According to DFT (PBEsol), TiRh4Zn2Ge (P4/mmm) (P4/mmm order with 100% unlike pairs) has an atomic volume of 13.4 Å³/atom.

According to MACE-MPA-0 (machine-learned potential), BiCu₃S₄ (P4̄3m) has an atomic volume of 20.5 Å³/atom.